With DFT (LDA), we obtain for a (111)-oriented slab of Cu3Sn (thickness: approx. 9 Å) a calculated band gap Eg of 0.00 eV. With SevenNet-l3i5 (machine-learned potential), we obtain for Mg2Zn3Se4Te (R3m) (remark: without LO-TO splitting) a highest-frequency Γ mode without LO–TO splitting of 297 1/cm. Calculations on Au substituting for Zn (site 2 of 2) in ScZn2BiO6 (R3) (1 in 8) with DFT-PBEsol yield a calculated maximum gap around the Fermi energy of 0.858 eV and a calculated highest occupied to lowest unoccupied eigenvalue gap of 0.000 eV. With PBEsol+DMFT, we obtain for FeNi2B2 (C2/m) a maximum long-time d-shell magnetic moment in the paramagnetic phase of 1.346 μB, a maximum instantaneous local moment of a d shell of 2.046 μB and a quasiparticle mass renormalization of 2.976. Calculations on the (100) SrAgAl2Si surface (Imm2) (film thickness 8.4 Å) with DFT-HSE06 yield a vacuum work function of 3.70 eV. With DFT-PBEsol, we obtain for a (10-10) film of La3CoAl3Si2 (about 12 Å thick (on the ordered crystal's own axes), with Sc for the outermost La) a vacuum work function of 3.82 eV. Calculations on a Vac_Np[0] center in NpGe3 (P4/mmm) (32-atom simulation cell) with DFT-r2SCAN yield a DOS near EF (about ±0.4 eV) of 0.626 states/eV per atom, a spin polarization near the Fermi level of 4.26 %, a total spin magnetic moment of the cell of 3.043 μB and a maximum spin magnetic moment on a single atom of 3.521 μB. With DFT-r2SCAN, we obtain for a Vac_Mo[0] center in TiMo2NbS8 (Imm2) (24-atom simulation cell) (remark: doubtful: the cell, or its vacuum, may be too small for this result) a DOS near EF (about ±0.4 eV) of 0.349 states/eV per atom, a spin polarization near the Fermi level of 10.68 % and a total spin magnetic moment of the cell of 2.555 μB. Calculations on Li4Mg4Bi3As (P-43m) with PBEsol+D3 yield a hole effective mass (harmonic mean over directions) of 0.143 mₑ and a mixing enthalpy with respect to F-43m LiMgAs and F-43m LiMgBi of 19.72 meV atom⁻¹. Calculations on the (010) Au3Ag2CuIn2 surface (Cm) (film thickness 7.5 Å) with DFT-r2SCAN yield a specific surface energy of 0.56 J m-2. With DFT-PBEsol, we obtain for Y2Sc2BiTe3 (Cmmm) an average volume per atom of 26.9 Å³/atom. Calculations on the (111) surface of YGa3 (Pm-3m) (14.6 Å film) with DFT-PBEsol yield a specific surface energy of 1.04 J m-2. With DFT-HSE06, we obtain for a Cs_i[0] center in Cs2Y2S3Te (P3m1) (pure-element reservoirs, 32-atom supercell) a formation energy E_f of 3.55 eV. Calculations on RbNa2SbO4 (I-42m) with DFT-PBEsol yield a wavenumber of the lowest-lying optical phonon at the Brillouin zone centre (negative if imaginary) of 92.19 1/cm. With r²SCAN+SOC, we obtain for the (100) surface of SrAg2SbAs (P4/nmm) (9.2 Å film) a DOS near EF (about ±0.2 eV) of 0.522 states/eV per atom. With DFT-PBEsol, we obtain for a Cd_Ir center (site 1 of 2) in FeIr3 (P4/mmm) (1 out of 24) a unit-cell parameter a of 3.778 Å, a lattice constant c of 3.781 Å, an average distance from the dopant site to its 12 nearest neighbors of 2.733 Å and a relative change in mean atomic volume of 0.964 %. With DFT-PBEsol, we obtain for CsKIn3 (I4/mmm) an average volume per atom of 37.4 Å³/atom. Calculations on ordered MoS1.5Te0.5 (P2/m) with PET-OMat-S+D3(BJ) (machine-learned potential) yield an average volume per atom of 19.0 Å³/atom. With DFT-PBEsol, we obtain for a neutral Cu vacancy in Sc4Rh3Cu (P4/mmm) (32-atom cell) a DOS near EF (about ±0.4 eV) of 0.545 states/eV per atom. With DFT-HSE06, we obtain for a Vac_N[0] center (site 2 of 6) in Sc3In2AlN6 (Pm) (48-atom simulation cell) a calculated maximum gap around the Fermi energy of 1.330 eV and a calculated highest occupied to lowest unoccupied eigenvalue gap of 0.000 eV. Calculations on La3MoW2N6 (C2/m) with DFT-r2SCAN yield a mass per unit volume of 9.248 g/cm³, a mean distance to the closest neighbouring atom of 2.174 Å, a unit-cell parameter a of 9.098 Å, a lattice parameter b of 5.710 Å, a lattice constant c of 6.718 Å and a lattice angle β of the conventional cell of 97.11 °. With DFT-HSE06, we obtain for a Vac_Al[0] center in MoCuAl2 (Cmmm) (pure-element reservoirs, 32-atom supercell) (remark: doubtful: it includes the strain energy of another functional's geometry) a formation energy E_f of 2.69 eV. With DFT-PBEsol, we obtain for a Cd_Al center in Sc2Co3Al (R-3m) (1 out of 4) (remark: doubtful: it relaxed to a cell whose proportions differ from the given one's by over 8%) a ΔE_sub of 1.93 eV. With DFT (LDA), we obtain for the (11-20) ordered AlAs0.6Sb0.4 surface (R3m) (film thickness 8.3 Å) (remark: doubtful: it includes the strain energy of another functional's geometry) a specific surface energy of 0.73 J m-2.